Simulation summary

formula & symmetry & theory & remark & alloy formation enthalpy from the Cm parent compounds Mo$_{3}$S$_{5}$Te and Re$_{3}$S$_{5}$Te [meV per atom] \\
\hline
Re2MoS5Te & Cm & BEEF-vdW & doubtful: the cell and its end members may not have kept one structure & 3.850 \\
ReMo$_{2}$S$_{5}$Te & Cm & rVV10 & doubtful: the cell and its end members may not have kept one structure & 7.068 \\